formula	case	theory	remark	result
freestanding Hf$_{0.5}$Zr$_{0.5}$O$_2$ membrane with (010) faces and 12 cation layers, derived from the polar oIII polymorph (Pca2_1)	polar c axis, layer-by-layer Hf/Zr ordering, no adsorbates	one-shot HSE06 on r2SCAN+rVV10 orbitals and geometries	not checked against measurements	specific surface energy (mean of both faces) 1.83 J m⁻²; ΔE$_{tot}$ w.r.t. the bulk P21/c phase 319.3 meV per cation; energy of the uncleaved crystal above the bulk monoclinic phase (space group P21/c) 66.1 meV per cation
hydrogenated amorphous silicon carbonitride (SiCN:H) with 39% H (modelled as Si36N22C28H54)	reaction Si-C + NH3 → Si-NH2 + H-C of one molecule with one Si-C bond, at one 1.96 Å bond picked for a low transition state, with the attacked Si bonded to 1 N and 3 C, and the leaving C to 1 H and 3 Si at angles of 102°, 111° and 121° to the bond, in the product	r2SCAN+rVV10	the glass is a bond-switching model	Bader effective charge of the Si being attacked 2.93 e; QTAIM charge of the leaving C atom -1.38 e; partial charge (Bader) on the molecule's N -1.62 e; Bader charge of the transferred hydrogen -0.05 e
thermal ALD of Al3Ti on Al-terminated Al3Ti(110) from TiCpCl3, then AlCl3, then H2	doses: 10 Pa for 2 s then 100 Pa for 10 s then 100 Pa for 10 s, with 5 s purges	a mean-field microkinetic model on rev-vdW-DF2 (worse than guessing on published processes)	this model missed its lab check; the model has no sink for the precursor's carbon, so any that stays limits growth; no growth of Al3Ti, with solid TiC favoured; that may be false, as this functional puts deposition too far uphill; not yet steady	net growth per cycle of aluminum at a deposition temperature of 200 °C -0.0068 atoms/nm²; net growth per cycle of titanium at a deposition temperature of 200 °C 0.00 atoms/nm²
clean MgO(100) slab	surface O atom (bonded to H and 5 Mg; donating 2 H bonds to O; 0.2 Å above the adsorbate-free surface's top heavy atom) beside reacted acetylacetone (enol) (split into C5H7O2 (on Mg) and H (on O)), adsorbed at a surface density of 0.71 × 10¹⁴ per cm²	PBEsol ΔSCF on r2SCAN+rVV10 geometries	other products may be lower	oxygen 1s ionisation energy referred to the adsorbate-free surface's vacuum level after calibration against a single measured line 536.23 eV; O 1s BE shift from the substrate signal 2.19 eV
HCl-treated bixbyite Y$_2$O$_3$(111) (bare before treatment, 0.5 HCl/nm² adsorbed)	reaction HCl(g) → HCl(surface, split or whole), 1.94 nm² supercell	rev-vdW-DF2//r2SCAN+rVV10	not checked against measurements	avg. reaction energy, zero to current coverage -3.20 eV
reaction cyclo[C(CH3)(SiH3)CHCHCHCH]* → (MeCp)* + SiH3* on Sc/Si-terminated ScSi(010) (axes c < a < b)	-	harmonic transition-state theory on optB88-vdW//rev-vdW-DF2	the same calculation in rev-vdW-DF2 missed its lab check on barriers; the program warned about an electronic state; it probably has a faster way to split	log10(k$_f$/s⁻¹) at 200 °C 8.8; log10(k$_f$/s⁻¹) at 300 °C 9.6; log10(k$_f$/s⁻¹) at 400 °C 10.2; log10 of the backward rate constant in site⁻¹ s⁻¹ at 300 °C and unit coverages -2.0; log10 of the reactive sticking coefficient at 300 °C 0.0
In-Ga-Zn oxide (amorphous, 1:3:6 metal atomic ratio)	O atom (of a hydroxyl; neighbours Zn at 2.04 Å (which has 5 O), Zn at 2.09 Å (4 O), In at 2.15 Å (6 O); H at 1.028 Å; 1.03 Å from the defect) at interstitial H (charge +1; as a hydroxyl; nearest metals Zn at 2.5 Å, Zn at 2.7 Å, In at 2.7 Å, Zn at 2.7 Å and Ga at 2.8 Å)	LAK on r2SCAN geometries	such values missed their lab check; a learned potential made the glass; includes a lasting rearrangement of the glass; the sign means little, as η is near 1	¹⁷O quadrupolar coupling constant C_Q 3.90 MHz; quadrupolar asymmetry parameter η$_Q$ 0.93
wurtzite ZnO with 16.7% Li and 16.7% Y on the cation sublattice	fully relaxed, single Zn$_{32}$Li$_8$Y$_8$O$_{48}$ SQS	r2SCAN+rVV10	-	mass density 5.154 g cm⁻³; ω$_{eff}$,⊥ of the polar phonons (⊥ c) 352 cm-1; effective polar phonon frequency along the c axis 305 cm-1
Si:Hf$_{0.5}$Zr$_{0.5}$O$_2$ in the antipolar Pbca phase, 9.38 cation% Si	fully relaxed, single Zr$_{15}$Hf$_{14}$Si$_3$O$_{64}$ SQS	r2SCAN+rVV10	-	volume per cation 32.78 Å³
amorphous Ga-Zn oxide (Ga:Zn = 2:1)	Ga atom (bonded to 4 O; 3.72 Å from the defect) at an O vacancy holding one H (charge +1; as H on metal; the missing O was bonded to 2 Ga and 1 Zn; nearest metals Ga at 1.8 Å, Zn at 2.2 Å, Ga at 2.8 Å, Ga at 3.1 Å and Ga at 3.3 Å)	r2SCAN meta-GGA	such values missed their lab check; a learned potential made the glass; the sign means little, as η is near 1	⁷¹Ga quadrupole coupling constant (C_Q) 21.1 MHz; quadrupolar asymmetry parameter η$_Q$ 0.95
Cl-terminated Si(001)-(2×1) with one subsurface Ge atom directly below the reaction site	reaction SiH4(g) + Cl* → H* + SiH3Cl(g) (exchange with a surface group; the two bonds swap partners) at a surface Si atom, 2.36 nm² supercell	ωB97M-V//r2SCAN+rVV10	not checked against measurements	E$_a$ from the adsorbed state 1.67 eV; transition-state energy relative to the separated reactants 1.52 eV; activation energy of the reverse reaction starting from the adsorbed products 1.60 eV
amorphous SiO2 with 2.1 OSiMe3 and 2.1 OH per nm²	surface C atom (bonded to 3 H and Si; 0.3 Å below the surface's top heavy atom; one of 9 alike)	PBEsol ΔSCF on r2SCAN+rVV10 geometries	its lab check passed, but had no case like this; one small patch, and a learned potential made the glass; the surface is metastable, as it has a lower form	C 1s core ionization energy (vacuum-level reference, calibrated using one measured peak) 289.13 eV